## zinc-blende ZnSe (F-43m), Al on Zn's site next to N on Se's site, charge 0
DFT (r2SCAN) results
remark: such values missed their lab check, which had only other elements
initial-state Zn 2p binding-energy shift from the perfect crystal (mean over 3 atoms 2.5 Å from the defect's centre): -0.23 eV
initial-state Se 3d binding-energy shift from the perfect crystal (mean over 3 atoms 3.0 Å from the defect's centre): 0.25 eV
initial-state Se 3d binding-energy shift from the perfect crystal (mean over 6 atoms 4.1 Å from the defect's centre): -0.08 eV
initial-state Se 3d binding-energy shift from the perfect crystal (mean over 2 atoms 4.8 Å from the defect's centre): -0.11 eV
initial-state Zn 2p binding-energy shift from the perfect crystal (mean over 2 atoms 5.1 Å from the defect's centre): 0.14 eV